Formula, Symmetry, Case, Functional, Calculated energy gap [eV]
(010)-oriented orthorhombic MgPb2SSe2 surface, Imm2, 11.8 Å thick, LDA, 0.86
orthorhombic CaNiGa2, Cmcm, -, HSE06, 0.00